Within r2SCAN+U, double perovskite barium nickel tungstate is found to have a net magnetization of 0.0 μ_B/atom. Within r2SCAN+U, F11NaVZr2 (No. 12) is found to have a computed minimum direct band gap of 2.13 eV.